Calculated properties

r2SCAN+rVV10 predicts that the (101) facet of polar orthorhombic Hf0.5Zr0.5O2 (space group Pca21) (polar axis c, with water at a chemical potential of -1.5 eV from a free molecule's energy at 0 K, lowest termination found, mean of both sides, with H⁺ taken off on the polarization's positive face and H⁺ added on its negative one) (remark: this method missed its lab check) has a surface energy of 1.66 J/m².
r2SCAN+rVV10 predicts that hexagonal Al0.67Sc0.33N (layered, basal planes fixed flat) with 6.25% Be cation-site occupancy and a compensating N-site vacancy fraction of 2.08% (unstressed, disorder represented by a single Al29Sc16Be3N47 quasirandom cell) has an effective coordination number of aluminum of 4.5, a d_mean(Al), bond length of 1.969 Å, an effective coordination number of scandium of 4.7, a d_mean(Sc), bond length of 2.100 Å, an effective coordination number of beryllium of 2.9 and a d_mean(Be), bond length of 1.772 Å.
HSE06 on r2SCAN geometries predicts that an O vacancy holding one H (charge 0; with one electron trapped on metals) in amorphous 1:1:4 indium-gallium-zinc oxide (remark: not checked against measurements; a learned potential made the glass; such forms are almost never the stable ones; some sites may ionize in a larger cell) has a mean overall electron spin resonance rms line width due to In, Ga and H hyperfine structure across 4 sites of 104.2 mT, a smallest overall electron spin resonance rms line width due to In, Ga and H hyperfine structure among 4 sites of 5.7 mT, a SD of the complete ESR hyperfine pattern from In, Ga and H (maximum of 4 sites) of 280.6 mT and a site-to-site scatter (1σ, 4 sites) in the standard deviation of the entire EPR pattern arising from In, Ga and H hyperfine interactions of 121.4 mT.
scalar-relativistic ωB97M-V predicts that a neutral Ge atom interacting with a neutral Hg atom in vacuum (state: lowest found, energy reference: free atoms) (remark: not checked against measurements) has an interaction energy at a separation of 2.4 Å of -0.286 eV.